## Pd6Cu5Ge, (010) film, about 13 Å thick (on the ordered crystal's own axes), with Ag for the outermost Cu
r²SCAN results
calculated band gap: 0.00 eV

## orthorhombic La$_{5}$NiTe$_{2}$(010) slab [Pbam], 12.5 Å thick film
LDA results
density of states N(E) averaged over approximately E$_{F}$ ± 0.2 eV: 1.210 states/eV per atom

## tetragonal NbRu$_{3}$Ge$_{2}$(110) slab [P4/mmm], 8.5 Å thick film
PBEsol results
density of states N(E) averaged over approximately E$_{F}$ ± 0.2 eV: 0.456 states/eV per atom

## body-centered cubic Ta, substitutional Hf impurity, substituted fraction x = 1/32
SOGGA11 results
remark: doubtful: it includes the strain energy of another functional's geometry
energy of substitution: 0.43 eV

## tetragonal CrCo$_{5}$Ga$_{4}$ [P4/mmm]
r²SCAN results
net magnetization: 0.44 Bohr magnetons per atom

## ilmenite NiTiO$_{3}$, substitutional Sc impurity at the Ni site, dopant: Sc, 12.5%
r²SCANh results
remark: not the ground state
M$_{tot}$ per cell: 13 μB
maximum spin magnetic moment on a single atom: 1.707 μB

## Mg2YPd4Al [R-3m], (11-20) surface, 9.0 Å film
PET-OMat-S (machine-learned potential) results
surface energy per unit area: 0.97 J/m2

## tetragonal SrCa$_{2}$ZnN [P4/mmm], neutral native N interstitial, 30-atom supercell, referenced to the pure elements
r²SCAN results
ΔE$_{f}$: -1.45 eV

## tetragonal TaNb$_{4}$Cu$_{4}$Si$_{4}$ [I4/m]
mBEEF results
density of states N(E) averaged over approximately E$_{F}$ ± 0.4 eV: 0.311 states/eV per atom

## Rb3OI [P63/mmc], neutral O vacancy, 30-atom cell, from the pure elements
MACE-MPA-0 (machine-learned potential) results
ΔE$_{f}$: 3.69 eV

## CrRh3 [Pm-3m], Ni substituting for Cr, 1 in 8
PBEsol results
remark: doubtful
a-axis length: 3.735 Å
⟨d⟩ from the doped site to its 12 NNs: 2.650 Å
change in average atomic volume: -0.325 %

## monoclinic Mn$_{2}$TiS$_{4}$ [Cm]
PET-OMat-S (machine-learned potential) results
formation enthalpy: -0.91 eV/atom

## 1T-NbS2 [P-3m1], C substituting for S, 5.56% C
optB88-vdW results
density of states N(E) averaged over approximately E$_{F}$ ± 0.4 eV: 0.501 states/eV per atom

## SrOsO3 [C2/m], (001) surface, 12.3 Å film
r²SCAN+rVV10 results
surface energy per unit area: 1.10 J/m2

## trigonal Hf$_{2}$As [P31m], substitutional Pb impurity at the As site (site 1 of 2), substituted fraction x = 1/9
optPBE-vdW results
density of states N(E) averaged over approximately E$_{F}$ ± 0.4 eV: 0.662 states/eV per atom

## Co9Se8 [I4/mmm], neutral Se vacancy (5-fold site), 34-atom cell
PBEsol+DMFT results
largest lasting magnetic moment of any d shell in the paramagnetic regime: 0.828 μB
largest equal-time local magnetic moment of any d shell: 1.609 μB